Simulation summary

LAK on r²SCAN geometries gives an In atom (bonded to 4 O; to 5 O without the defect; 2.70 Å from the defect) at interstitial H (charge -1; as a hydroxyl; nearest metals Zn at 2.6 Å, Ga at 2.7 Å, In at 2.7 Å, Zn at 2.8 Å and Ga at 2.8 Å) in non-crystalline InGaZnO4 (remark: such values missed their lab check, which had only other elements; a learned potential made the glass; metals trap two of the electrons, and in HSE06 such forms are almost never as stable as charge +1) a C_Q(¹¹⁵In) of -225 MHz. r²SCAN on r²SCAN+rVV10 geometries gives a Ti atom (in C3H11HfO6Ti; bonded to 4 O) of the adsorbed product of the step Hf-O-H* + Ti(OMe)4 → Hf-O-Ti(OMe)3* + MeOH (earlier: HfCl4 binds at O-H and loses Cl as HCl, then H2O replaces the grafted group's Cl with OH, releasing HCl (three times)) on hydroxylated α-cristobalite SiO2(101) (single silanols, 4.9 OH/nm²) (adsorbed at a surface density of 0.61 × 10¹⁴ per cm²) (remark: the product may have lower forms) a Bader charge on Ti in the ground state of 2.22 e, a Bader atomic charge q(Ti) in the core-hole final state, hole charge counted of 2.02 e and an extra electrons in the adsorbate's Bader volumes with the core hole relative to the ground state (overestimate of charge transfer) of 0.12.